Computed values

Gd4RhIn (space group F-43m) by PBEsol => bulk modulus 63 GPa
Mn2Fe3Pt2Ni3 (space group No. 99) by PBEsol (remark: not the ground state) => bulk modulus 177 GPa
CsNa5Bi2 (space group P3m1) by r2SCAN => bulk modulus 13 GPa
Hg2Zn7CdS4Se6 (space group No. 8) by Stillinger-Weber (force field) => bulk modulus 74 GPa
TiNi2Si2 (space group I4/mmm) by HSE06 => bulk modulus 183 GPa
ScSeS (space group No. 2) by SevenNet-0 (machine-learned potential) => bulk modulus 44 GPa
ScCuOS (space group R-3m) by PBEsol => bulk modulus 137 GPa
SrAs2S4 (space group No. 1) by r2SCAN => bulk modulus 22 GPa
HgZn2S3 (space group P3m1) by PBEsol => bulk modulus 70 GPa
Mo3Cr4 (space group No. 139) by PET-OMat-S (machine-learned potential) => bulk modulus 230 GPa
TlHgInCl6 (space group No. 149) by PBEsol => bulk modulus 20 GPa
RbPt2Se2S (space group No. 12) by PET-OMat-S+D3(BJ) (machine-learned potential) => bulk modulus 32 GPa
Hf3TiNi2Si4 (space group Amm2) by r2SCAN => bulk modulus 169 GPa
Pd3Se2 (space group No. 63) by PBEsol => bulk modulus 143 GPa
Pt2PdNi3 (space group No. 156) by PBEsol => bulk modulus 237 GPa
ScTi5Co6 (space group No. 71) by PBEsol => bulk modulus 167 GPa
Nb5W3 (space group No. 123) by PBEsol => bulk modulus 228 GPa
Ba2Zr3O8 (space group C2/m) by rigid-ion Morse (force field) => bulk modulus 93 GPa
ZrTa2Al4 (space group No. 139) by EAM (force field) => bulk modulus 119 GPa
RbScHgF6 (space group No. 149) by SevenNet-0 (machine-learned potential) => bulk modulus 24 GPa
Ca2O2Cl3 (space group No. 12) by PBEsol => bulk modulus 18 GPa
Zr3MoZn2 (space group Cmmm) by SevenNet-0 (machine-learned potential) => bulk modulus 107 GPa
CrZrTaC3 (space group No. 44) by PBEsol => bulk modulus 262 GPa
V3Au2 (space group No. 139) by PBEsol => bulk modulus 195 GPa
Cd2OSe (space group No. 122) by MACE-MPA-0 (machine-learned potential) => bulk modulus 63 GPa
NaLa2TlSe4 (space group No. 10) by PET-OMat-S (machine-learned potential) => bulk modulus 33 GPa
Hf3Ti4C2N5 (space group No. 160) by PET-OMat-S (machine-learned potential) => bulk modulus 248 GPa
Rb3KZnP2 (space group No. 160) by PET-MAD-S 1.6 (machine-learned potential) => bulk modulus 17 GPa
Y2PtAs2 (space group No. 186) by PET-OMAD-S (machine-learned potential) => bulk modulus 94 GPa
FeCoSi (space group No. 189) by PET-OMat-S (machine-learned potential) => bulk modulus 178 GPa
Mg2Hg4MnZnTe8 (space group I-42m) by MACE-MPA-0 (machine-learned potential) => bulk modulus 37 GPa
CoAuSn2 (space group No. 164) by PBEsol => bulk modulus 121 GPa